| Compound | Symmetry | System | Theory | Remark | Result |
|---|---|---|---|---|---|
| Sr₂CuGa₃ | P6̄m2 | - | r²SCAN | - | phonon-limited basal-plane resistivity at room temperature 26.57 μΩ-cm; phonon resistivity ρph parallel to c at room temperature 156.3 μΩ-cm; λep 0.539; electronic mean free path at room temperature 3.977 nm |
| GeBr₂ | P3̄m1 | - | optB88-vdW | - | computed band-gap energy 2.12 eV |
| Au₂Tl₂I₃Br₅ | P1 | - | r2SCAN+rVV10 | - | volumetric mass density 6.318 g/cm³; mean nearest-neighbour distance 2.657 Å; length of lattice vector a 7.850 Å; lattice constant b 7.910 Å; lattice constant c 8.461 Å; nearest-neighbor distance averaged over Br atoms 2.473 Å |
| ScBiS₂ | C2/c | -2.4% [010] uniaxial strain | LDA | - | lowest zone-center optical phonon frequency (negative if imaginary) 42.14 cm-1 |
| MgV2S6 | C2/m | -3% biaxial strain in the (001) plane | PBEsol | doubtful | ε(0) 18.2 |
| CoN | F-43m | - | TM | - | computed band-gap energy 0.00 eV |
| Pd2CuSn4 | R-3m | at 4 GPa | LDA | - | electronic density of states near the Fermi level (within about 0.2 eV) 0.355 states/eV per atom |
| Sr₂IrRuFe₂Ge₄ | C222 | - | PBEsol | - | atomic volume 18.0 Å³/atom |
| Hf₂ReS₃Te₃ | P3m1 | - | r²SCAN | doubtful: it includes the strain energy of another functional's geometry | formation enthalpy -0.89 eV per atom |
| VTa2NbC4 | P4/mmm | on the lattice of TiTa2NbC4 | r2SCAN+rVV10 | - | electronic density of states near the Fermi level (within about 0.2 eV) 0.443 states/eV per atom |
| V₂S₃ | R3̄c | P = 4 GPa | PBEsol+DMFT | - | highest long-lived on-site d-electron moment in the paramagnetic (PM) phase 0.635 μ_B; largest instantaneous d-shell magnetic moment 1.961 μ_B; mass enhancement m*/m 1.796 |
| Li2SnO3 | Cmmm | -1.2% uniaxial strain along [100] | LDA | - | energy difference ΔE with respect to the unstrained lattice 1.256 meV/atom; uniaxial stress (tension positive) -3.306 GPa |
| In₂Ga₂S₃Se | Cm | - | HSE06+D3(BJ) | - | computed band-gap energy 1.83 eV |
| Al₅C₃N | P6₃mc | (101̄0) biaxial strain, ε = -3% | AM05 | - | computed direct band gap 1.157 eV |
| Ti₂Te | P6₃/mmc | in the Pt₂Te lattice | PBEsol+DMFT | - | computed band-gap energy 0.00 eV |
| SrAgZnGa | R3m | in the SrPdZnGa lattice | PBEsol | doubtful | Drude plasma frequency for light polarized along c 3.088 eV; ρ0λ along c 33.57 10⁻¹⁶ Ω m² |
| ZrVN2 | Pmma | on the lattice of ZrTiN2 | HISS | - | computed band-gap energy 0.00 eV |
| SrMgO₂ | P4/nmm | in the BaMgO₂ lattice | B3PW91 | - | computed band-gap energy 4.38 eV |
| Sn₃S₅Se | P31m | (0001) biaxial strain, ε = -1.5% | rVV10 | - | energy difference ΔE with respect to the unstrained lattice 4.430 meV/atom; mean biaxial stress (tension positive) -2.007 GPa |
| RuPt | P4/mmm | - | LDA | - | lowest zone-center optical phonon frequency (negative if imaginary) 166.8 cm-1 |
| Rb4H2O2BrCl | Pm | - | HSE06 | - | atomic volume 26.1 Å³/atom |
| NbNi₄Ga | C2/m | (010) biaxial strain, ε = -2% | PBEsol | without LO-TO splitting | highest optical phonon frequency at Γ 322 cm-1 |
| Y2FeZnC | P4/mmm | - | PBEsol | - | electronic density of states near the Fermi level (within about 0.2 eV) 0.409 states/eV per atom; Voigt–Reuss–Hill shear modulus 67.15 GPa; Young's modulus E in the Hill approximation 168.7 GPa; elastic stiffness coefficient c11 241.0 GPa; elastic stiffness coefficient c12 27.89 GPa; elastic stiffness coefficient c13 40.17 GPa |
| ScAgCuSi | F-43m | - | LDA | - | formation enthalpy -0.26 eV per atom |
| Ni₂PtAg₃Bi₆ | R3̄ | - | PBEsol | - | compression modulus 85 GPa |
| VP₂ | C2/m | +1.6% strain along the [001] axis, no transverse cell relaxation | PET-MAD-S 1.6 (machine-learned potential) | - | lowest zone-center optical phonon frequency (negative if imaginary) 220.3 cm-1 |
| Ti₃Mg₂ | R3̄m | - | MACE-MPA-0 (machine-learned potential) | without LO-TO splitting | highest optical phonon frequency at Γ 276 cm-1 |
| TiAgAu | I4mm | in the TiPtAu lattice | HSE06 | - | computed band-gap energy 0.00 eV |
| ZrTiSi2 | Amm2 | - | r²SCAN | - | atomic volume 16.3 Å³/atom |
| BaCa₂C₃N₆ | C2/m | - | WC | doubtful: it includes the strain energy of another functional's geometry | ΔE_mix vs. R3̄m CaCN₂ and R3̄m BaCN₂ 11.75 meV/atom |
| BeCd₃Se₄ | I4̄2m | - | LDA | - | orientationally averaged effective hole mass (harmonic average) 0.203 m0 |
| YTiRuAg | P4mm | - | HSE06 | - | computed band-gap energy 0.00 eV |